First-principles data

Task: estimate the rev-vdW-DF2 result for Al(N(CH3)2)3 adsorbed on Al/Ru-terminated RuAl(110) (remark: this method missed its lab check on binding energies).
Answer: ΔG_ads (harmonic approximation, 200 °C, 10 Pa) -1.40 eV, ΔG_ads (harmonic approximation, 300 °C, 10 Pa) -1.07 eV and ΔG_ads (harmonic approximation, 400 °C, 10 Pa) -0.74 eV